Simulation summary

At the r2SCAN level, monoclinic Al5 Co2 Ir1 Ni2 (No. 10) shows a mean bond length between the Ir site and its 14 nearest neighbours of 2.700 Å.